Simulation summary

GGA-PBEsol run on Zr5TaN6 (#6), N-site As (AsN) (next to 1 Ta and 5 Zr), 1/12 substitution finished: average DOS within approximately ±0.4 eV of the Fermi level = 0.331 states/eV per atom
r2SCAN+D3(BJ) run on YHOSe (#11) finished: enthalpy of formation = -2.2 eV per atom